Calculated properties

In8P3NAs4 [R3m, no. 160] by GGA-PBE (remark: doubtful: it includes the strain energy of another functional's geometry) -> excess enthalpy over a mechanical mixture of R3m In2PAs and R3m In2NAs 16.12 meV per atom